DFT results

| formula | space group | case | functional | remark | result |
|---|---|---|---|---|---|
| In3Ga4P6As | R3m | -3% biaxial strain in the (0001) plane | DSH | - | calculated electronic band gap 1.7 eV |
| HfZr2Ti3Nb3Ga3 | No. 35 | - | PET-OMAD-S (machine-learned potential) | - | average volume per atom 17 Å3/atom |
| ScRhPtSn | No. 119 | - | r2SCAN | - | ρab (phonon-limited, 300 K) 59.39 micro-ohm cm; phonon-limited electrical resistivity ρc at room temperature 22.29 micro-ohm cm; electron-phonon coupling parameter 0.236; electronic MFP λe (T = 300 K) 8.630 nm |
| InAl3P3Sb | Pmm2 | +1.5% biaxial strain in the (001) plane | PBEsol | - | frequency of the lowest Γ-point optical mode (negative values denote imaginary frequencies) 62.25 cm-1 |
| LaTa2Ir2 | No. 139 | - | PET-MAD-S 1.6 (machine-learned potential) | - | compression modulus 98 GPa |
| LaCuPdIn | No. 160 | - | PBEsol | without LO-TO splitting | maximum zone-center phonon frequency (no LO-TO splitting) 176 cm-1 |
| CaIn3 | No. 221 | - | HSE06 | doubtful: it includes the strain energy of another functional's geometry | formation energy from the elements -0.3 eV/atom |
| SrIn2P2 | No. 166 | - | PBEsol | - | calculated minimum direct band gap 0.201 eV |
| Ca6HfSe7S | No. 107 | - | r2SCAN | - | orientationally averaged effective hole mass (harmonic average) 0.540 mₑ; maximum zone-centre phonon frequency ω_max of the modelled cell 270.4 cm-1; ΔH_mix relative to Ca6HfS8 (Fm-3m) and Ca6HfSe8 (Fm-3m) 3.202 meV/atom |
| boron monoselenide (BSe) | No. 166 | (0001) plane strained biaxially by +2%, remaining dimensions unchanged | r2SCAN+rVV10 | - | energy relative to the unstrained structure 11.06 meV/atom; mean in-plane stress σ∥ (positive = tensile) 5.296 GPa |
| V2Ga | No. 139 | - | OFR2 | - | average volume per atom 13 Å3/atom |
| Cs3BS2O | No. 6 | - | MACE-MPA-0 (machine-learned potential) | doubtful: the cell and its end members may not have kept one structure | ΔH_mix relative to Cs3BO3 (P63/m) and Cs3BS3 (P63/m) 22.49 meV/atom |